When the point defect B(i) in c-BN (charge 0, spin 1/2, about C2v symmetry, nucleus: B with 3 N at 1.54 to 1.57 Å and 1 B at 1.55 Å, 2.33 Å from the atom with the most spin, mean of 2 alike) is calculated with HSE06, the ¹¹B nuclear quadrupole coupling eQV_zz/h is -1.69 MHz, the quadrupole asymmetry parameter is 0.21, the spin density integrated over the atom's Voronoi cell is 0.134 electrons, the spin-up minus spin-down s occupation in the atom's PAW sphere is 0.022 electrons and the p-projected spin magnetization within the atom's PAW sphere is 0.108 electrons. When B on Si's site next to a vacancy of Si in zinc-blende SiGe (F-43m) (an ordered alloy, charge -1, spin 1, about Cs symmetry, nucleus: B with 4 Ge at 2.08 to 2.19 Å, part of the defect, 5.89 Å from the atom with the most spin) is calculated with HSE06, the ¹¹B nuclear quadrupole coupling eQV_zz/h is 0.55 MHz, the quadrupole asymmetry parameter is 0.39, the spin density integrated over the atom's Voronoi cell is 0.007 electrons and the p-projected spin magnetization within the atom's PAW sphere is 0.004 electrons.